Simulation summary

We ran DFT (r2SCAN) on Dy3SnC in Pm-3m and found that its absorption cross section per unit volume of a small sphere in water from 400 to 700 nm is 14 μm²/μm³ and its absorption cross section per unit volume of a small sphere in water from 700 to 1350 nm is 4.0 μm²/μm³. We ran DFT (r2SCAN) on La6CmO12 in R-3 and found that its avg. Bader charge (La) is 2.14 e, its average Bader charge of Cm is 2.40 e and its avg. Bader charge (O) is -1.27 e.